Simulation summary

crystal; method; nearest-neighbour Zr_ads–Al_surf distance [Å]; shortest zirconium-zirconium bond from adsorbate to surface [Å]; nearest-neighbour C_ads–Al_surf distance [Å]; nearest-neighbour Cl_ads–Al_surf distance [Å]; intra-adsorbate Zr–C bond length [Å]; intra-adsorbate Zr–H bond length [Å]
Zr(CH3CH(CH2)CH3)Cl3 adsorbed on Al-terminated D023-ZrAl3(110); rev-vdW-DF2; 2.92; 2.99; 2.21; 2.38; 2.47; 2.20